Sc₄Ir₃ (R3̄m, no. 166), (0001) slab, 14.6 Å thick film by HSE12s → electronic density of states near the Fermi level (within about 0.2 eV) 0.584 states/eV per atom
CaCoPdGe₂ (I4̄m2, no. 119) by PBEsol → electronic density of states near the Fermi level (within about 0.2 eV) 0.588 states/eV per atom, spin polarisation near the Fermi level 10.91 %, GH 44.42 GPa, Hill-averaged Young's modulus 115.7 GPa, second-order elastic constant C11 146.5 GPa, second-order elastic constant C12 50.64 GPa